First-principles data

When a neutral N monovacancy (site 1 of 5) in Ga6N5P (space group No. 156) (cell size N_atoms = 36) is calculated with r²SCAN, the density of electronic states g(E) within roughly 0.4 eV on either side of the Fermi level is 0.104 states/eV per atom.

We ran r²SCAN on sodium zinc tantalum oxide (Na2ZnTaO4) (space group No. 187) (remark: doubtful) and found that its density of electronic states g(E) within roughly 0.4 eV on either side of the Fermi level is 0.113 states/eV per atom.